At the HLE17 level, trigonal V2Hf3CN4 (P3m1, No. 156) (on the lattice of Nb3V2CN4) (remark: doubtful) shows a largest on-site spin moment of 0.940 μB.
At the DFT (PBEsol) level, rhombohedral MoV2HfO6 (R3, No. 146) (remark: doubtful) shows a largest on-site spin moment of 1.445 μB.
According to DFT (r2SCAN), trigonal PtCoCaO6 (P312, No. 149) (on the lattice of CaIrPtO6) (remark: doubtful: two programs disagree under PBEsol) has a largest on-site spin moment of 0.978 μB.
At the hybrid DFT (HSE06) level, trigonal V2BaF6 (P-31m, No. 162) (remark: not the ground state) shows a largest on-site spin moment of 2.457 μB.
According to MS-PBEl, rhombohedral SnNiF6 (R-3, No. 148) (at 10 GPa) has a largest on-site spin moment of 1.764 μB.
According to LDA+U, hexagonal NiCN2 (P-6m2, No. 187) (at 8 GPa) has a largest on-site spin moment of 1.490 μB.
At the hybrid DFT (HSE06) level, rhombohedral CuCaF6 (R-3, No. 148) (+0.8% biaxial strain in the (0001) plane) shows a largest on-site spin moment of 0.579 μB.
According to PBEsol+SOC, rhombohedral FeSc2KO6 (R-3, No. 148) has a largest on-site spin moment of 2.264 μB and a largest absolute orbital contribution to an atom's magnetic moment of 0.002 μB.
At the r2SCAN+rVV10 level, cubic ZrMnF6 (+1% biaxial strain in the (001) plane, other dimensions held) shows a largest on-site spin moment of 4.436 μB, a strain energy E_s of 2.199 meV/atom and a direction-averaged in-plane stress σ_ip (positive for tension) of 1.962 GPa.
According to r2SCAN+rVV10, orthorhombic FeLiF4 (Cmmm, No. 65) (-0.8% uniaxial strain along [100]) has a largest on-site spin moment of 4.107 μB, a strain energy E_s of 0.399 meV/atom and a uniaxial tensile stress (negative in compression) of -1.517 GPa.
At the mBEEF level, cubic NiScLiGe (F-43m, No. 216) (on the lattice of LiScNiSi) shows a largest on-site spin moment of 0.000 μB.
At the hybrid DFT (HSE06) level, monoclinic V3Ba2O9 (P2_1, No. 4) shows a largest on-site spin moment of 0.781 μB.
At the DFT (r2SCAN) level, rhombohedral AlCuF6 (R-3, No. 148) shows a largest on-site spin moment of 1.274 μB.
According to r2SCAN+D3(BJ), monoclinic V3S2Se3Te (Cm, No. 8) has a largest on-site spin moment of 1.065 μB.
At the revTPSS level, rhombohedral CrRbS2 (R3m, No. 160) (-1% biaxial strain in the (10-10) plane) shows a largest on-site spin moment of 2.993 μB.
At the r2SCAN+rVV10 level, monoclinic Au2NiF8 (C2/m, No. 12) shows a largest on-site spin moment of 1.732 μB.
According to hybrid DFT (HSE06), tetragonal SnMnTl2S4 (I-42m, No. 121) has a largest on-site spin moment of 4.508 μB.
According to DFT (r2SCAN), rhombohedral BiOsBa2O6 (R-3, No. 148) (-1.5% uniaxial strain along [1-100]) (remark: not the ground state) has a largest on-site spin moment of 1.627 μB.
At the LC-ωPBE level, FeF4 (Cmmm) (-0.75% uniaxial strain along [100]) (remark: not the ground state) shows a largest on-site spin moment of 3.246 μB.
According to HLE17, rhombohedral CrYF6 (R-3, No. 148) (-4.5% biaxial strain in the (0001) plane) has a largest on-site spin moment of 2.938 μB.
According to hybrid DFT (HSE06), SrRuTeO6 (P312) has a largest on-site spin moment of 1.338 μB.
According to mBJ, rhombohedral AlCrCl6 (R-3, No. 148) has a largest on-site spin moment of 2.729 μB.
According to DFT (r2SCAN), trigonal MnZn2I6 (P-31m, No. 162) has a largest on-site spin moment of 4.451 μB.
At the AM05 level, rhombohedral CuAgF6 (R-3, No. 148) (-1.2% biaxial strain in the (11-20) plane) (remark: doubtful: a missing or small moment may come from starting with too little spin, or none) shows a largest on-site spin moment of 0.000 μB.